Calculated properties

RPBE gives a sheet of Ge2PbC3 (remark: doubtful) a work function of 3.93 eV.
r²SCAN+D3(BJ) predicts that InAlAsSb [#25] has a calculated band gap of 0.42 eV.
PBEsol predicts that LiAsO3 [#167] has an electron effective mass of 0.41 m_e.
PBEsol gives Zn2GeSiN4 [#7] (-1% [001] uniaxial strain) a volume of 10.7 Å³/atom.
PBEsol gives Cs2HfI6 [#225] (+3% equibiaxial strain in (110), other strain components zero) a mean electronic relative permittivity of 4.159 and a long-wavelength refractive index (mean over directions) of 2.039.
SevenNet-l3i5 (machine-learned potential) gives a sheet of GeBiSbTe4 (uniaxial strain ε_xx = +1.5%, x ∥ shortest lattice vector) an energy relative to the unstrained cell of 0.829 meV/atom and a uniaxial stress, positive in tension of 0.769 N/m.
PET-OMat-S (machine-learned potential) gives CoPd3Ge2Si2 [#6] (at p = 3 GPa) a volume of 14.6 Å³/atom.
PBE gives Cu5Ge2 [#166] ((0001) plane strained biaxially by -2.4%) a volume of 13.7 Å³/atom.
PBE predicts that L12 La3In [Pm-3m] (-1% biaxial strain in the (110) plane) has a lowest optical phonon at the zone centre (negative if imaginary) of 39.67 cm⁻¹.
MACE-MPA-0 (machine-learned potential) predicts that Ba2YCu5S6 [#12] has a volume of 20.7 Å³/atom.
PBEsol gives CuTiO2 [#166] (remark: without LO-TO splitting) a highest zone-center phonon of 682 cm-1.
r²SCAN gives SnPbSeTe [R3m] (remark: doubtful: it includes the strain energy of another functional's geometry) a formation energy of -0.45 eV/atom.